Calculated properties

CHC* on Pt(111), simulation cell of 1.29 nm² in the surface plane
functional: rev-vdW-DF2
remark: the surface itself rearranges; at best metastable in rev-vdW-DF2; may be far too high, as forms that rebuild the surface were set aside
work function (7.0 per nm²): 4.20 eV
mean Bader charge per adsorbate (7.0 per nm²): -0.30 e
work function (7.8 per nm²): 4.19 eV
mean Bader charge per adsorbate (7.8 per nm²): -0.27 e

tantalum mononitride (P$\bar{6}$m2), free-standing (0001) slab, 0.43 nm thick,, 3-atomic-layer slab with two Ta-terminated surfaces
functional: RPBE on rescaled r2SCAN geometries
remark: this method missed its lab check on elements' work functions
work function: 4.79 eV

pseudomorphic Os on Rh(110), 2 monolayers
functional: r2SCAN+rVV10
remark: the slab's magnetism may be an artefact
work function: 4.81 eV
shortest distance from the first layer to substrate Rh: 2.74 Å
Bader charge per atom of the first layer: 0.07 e
magnitude of the top layer's Hirshfeld spin moment per atom: 0.01 μB
top layer's d-band centre relative to the Fermi level: -1.70 eV

pseudomorphic V overlayer on Au(111), 1 ML
functional: r2SCAN+rVV10
work function: 4.63 eV
shortest distance from the first layer to substrate Au: 2.74 Å
Bader charge per atom of the first layer: 0.46 e
magnitude of the top layer's Hirshfeld spin moment per atom: 2.87 μB
top layer's d-band centre relative to the Fermi level: 0.67 eV

adsorbed layer of P atoms on Ni(111), simulation cell of 0.85 nm² in the surface plane
functional: rev-vdW-DF2
work function (9.4 per nm²): 5.27 eV
mean Bader charge per adsorbate (9.4 per nm²): 0.00 e
work function (11.8 per nm²): 5.21 eV
mean Bader charge per adsorbate (11.8 per nm²): -0.01 e
work function (14.2 per nm²): 5.00 eV
mean Bader charge per adsorbate (14.2 per nm²): -0.04 e

W (Im-3m), free-standing 0.67 nm thick (110) film, 3 atomic layers, with 7 F atoms/nm² adsorbed in an ordered layer on the top face
functional: RPBE on rescaled r2SCAN geometries
remark: this method missed its lab check on elements' work functions
work function (mean of the top and bottom faces): 4.93 eV

pseudomorphic Os overlayer on Fe(100), 1 ML
functional: r2SCAN+rVV10
work function: 5.05 eV
shortest distance from the first layer to substrate Fe: 2.47 Å
Bader charge per atom of the first layer: -0.38 e
magnitude of the top layer's Hirshfeld spin moment per atom: 0.31 μB
top layer's d-band centre relative to the Fermi level: -1.49 eV

SiF adlayer on the Ni/Si-terminated NiSi(111) surface, simulation cell of 1.16 nm² in the surface plane
functional: rev-vdW-DF2
remark: the surface itself rearranges; at best metastable in rev-vdW-DF2
work function (11.2 per nm²): 6.17 eV
mean Bader charge per adsorbate (11.2 per nm²): 0.09 e

metallic rhodium (Fm$\bar{3}$m), free-standing (100) slab, 0.76 nm thick,, thickness: 4 atomic layers, adsorbate: Cl (ordered, top side only), coverage: 6.9 atoms/nm²
functional: r²SCAN
remark: this method missed its lab check on elements' work functions
work function (mean of the top and bottom faces): 5.40 eV

initially bare Ru(0001), after adsorbing 11.9 Cl per nm², 0.76 nm² cell
functional: rev-vdW-DF2//r2SCAN+rVV10
remark: r2SCAN+rVV10 missed its lab check on level shifts
work function: 5.79 eV
change in work function from the unmodified surface: 0.56 eV

ruthenium monoaluminide (Pm$\bar{3}$m), free-standing (111) slab, 1.12 nm thick,, 13 atomic layers, Al-terminated on both sides, ordered H adlayer of 6.5 atoms/nm² on the top surface
functional: RPBE on rescaled r2SCAN geometries
remark: this method missed its lab check on elements' work functions
work function (mean of the top and bottom faces): 4.44 eV

pseudomorphic Ru on clean TaC(100), 1 ML
functional: r2SCAN+rVV10
work function: 3.68 eV
shortest distance from the first layer to substrate C: 1.90 Å
Bader charge per atom of the first layer: -0.27 e
magnitude of the top layer's Hirshfeld spin moment per atom: 0.00 μB
top layer's d-band centre relative to the Fermi level: -1.03 eV